In experiments on K2CuCl4 (phase not stated), the formation enthalpy is -1104 kJ/mol (single crystal, 298.15 K). At the r2SCAN+U level, K2CuCl4 (P42/mnm) shows an enthalpy of formation of -1.58 eV per atom.

According to DFT (r2SCAN), Nb3N2 (Immm, #71) has an enthalpy of formation of -1.07 eV per atom.

According to DFT (r2SCAN), ScZr3Fe2Ru2Sn4 (Pm, #6) has an enthalpy of formation of -0.39 eV per atom.

According to r2SCAN+rVV10, WBi (Cmce, #64) has an enthalpy of formation of 0.08 eV per atom.

At the DFT (r2SCAN) level, LaSc3Si3 (Cc, #9) shows an enthalpy of formation of -0.80 eV per atom.

At the r2SCAN+rVV10 level, AgNbS2 (P63mc) shows an enthalpy of formation of -0.93 eV per atom.

At the DFT (r2SCAN) level, NbWCo2 (P-3, #147) shows an enthalpy of formation of -0.01 eV per atom.

According to DFT (r2SCAN), BiSi2O4 (C2, #5) has an enthalpy of formation of -2.55 eV per atom.

At the DFT (r2SCAN) level, Zr2GeN4 (Pnma) shows an enthalpy of formation of -1.22 eV per atom.

At the DFT (r2SCAN) level, Cu2Hf2O5 (P-1) shows an enthalpy of formation of -2.65 eV per atom.

At the DFT (r2SCAN) level, Sr5GeAs2 (Cmcm, #63) shows an enthalpy of formation of -1.06 eV per atom.

At the DFT (r2SCAN) level, Zr2TiN4 (Pca21) (no spin) shows an enthalpy of formation of -1.73 eV per atom.

At the r2SCAN+rVV10 level, SnMo6S8 (R-3, #148) shows an enthalpy of formation of -0.76 eV per atom.

At the DFT (r2SCAN) level, LiGe (R-3m, #166) shows an enthalpy of formation of -0.22 eV per atom.

According to HSEsol, Na4Li7Cu3SnTe9 (C2221, #20) has an enthalpy of formation of -0.80 eV per atom.

According to r2SCAN+rVV10, Pb2F3 (Pmmn, #59) has an enthalpy of formation of -2.29 eV per atom.